First-principles data

crystal  space group  system  functional  remark  result
tetragonal Mg2SrN2  P4mm, no. 99  Cu replacing Mg, x_Cu = 12.5%  GGA-PBEsol  -  net spin moment of the cell 0.999 μB; largest spin moment on one atom 0.224 μB
Sr2MnWO6  P21/c  neutral Sr vacancy, 40-atom cell  PBEsol+U  not the ground state  net spin moment of the cell 18 μB; largest spin moment on one atom 4.403 μB
trigonal ZnHgMg2S4  P3m1, no. 156  Tl replacing Hg, 1 in every 4 substituted  Hartree-Fock  -  net spin moment of the cell 1 μB; largest spin moment on one atom 0.340 μB
cubic Mn4CrW  F-43m, no. 216  neutral Mn-on-W antisite, 24 atoms/cell  GGA-PBEsol  doubtful  net spin moment of the cell 0.064 μB
BaSr2Mn2Si4O14  C2  neutral Mn vacancy (10-fold site), 46-atom cell  r2SCAN meta-GGA  -  net spin moment of the cell 9 μB; largest spin moment on one atom 2.627 μB
orthorhombic HfO2 (hafnia)  Pca2_1, no. 29  In replacing Hf, 1 in every 8 substituted  r2SCAN meta-GGA  -  net spin moment of the cell 1 μB; largest spin moment on one atom 0.143 μB
Mg2SiO4  P-3m1  Zn substituting for Si, 1 in 6  GGA-PBEsol  -  net spin moment of the cell 2 μB; largest spin moment on one atom 0.407 μB
zinc-blende mercury selenide  -  Mn replacing Hg, 1 in every 16 substituted  r2SCAN meta-GGA  -  net spin moment of the cell 4.926 μB; largest spin moment on one atom 4.407 μB
Pd5SnSe2  -  Mn substituting for Pd (10-fold site) in a sheet, 1 in 20  BEEF-vdW  doubtful: the moment doesn't fit the electron count, so bands are partly filled on this k-mesh  net spin moment of the cell 3.766 μB; largest spin moment on one atom 3.639 μB
monoclinic BaTeI  C2/m, no. 12  Se replacing I, 1 in every 10 substituted  r2SCAN meta-GGA  doubtful  net spin moment of the cell 0.500 μB; largest spin moment on one atom 0.044 μB
monoclinic MoCa2O5  C2, no. 5  Na replacing Ca, 1 in every 8 substituted  GGA-PBEsol  -  net spin moment of the cell 1 μB; largest spin moment on one atom 0.443 μB
tetragonal Bi2MgO6  P4_2/mnm, no. 136  Co replacing Mg, 1 in every 4 substituted  GGA-PBEsol  doubtful: the moment doesn't fit the electron count, so bands are partly filled on this k-mesh  net spin moment of the cell 3.781 μB; largest spin moment on one atom 2.652 μB
c-indium(III) oxide  -  Ni replacing In (site 1 of 2), 1 in every 16 substituted  r2SCAN meta-GGA  doubtful  net spin moment of the cell 3 μB; largest spin moment on one atom 2.057 μB
InGaSeTe  P63mc  Cd substituting for In, 1 in 8  r2SCAN+rVV10  doubtful: the moment doesn't fit the electron count, so bands are partly filled on this k-mesh  net spin moment of the cell 0.556 μB; largest spin moment on one atom 0.034 μB
Li7TaO6  R3  Ir substituting for Ta, 1 in 4  r2SCAN meta-GGA  -  net spin moment of the cell 2 μB; largest spin moment on one atom 0.988 μB
Ba4HfO6  R-3c  Ta substituting for Hf, 1 in 4  r2SCAN meta-GGA  -  net spin moment of the cell 0.967 μB; largest spin moment on one atom 0.080 μB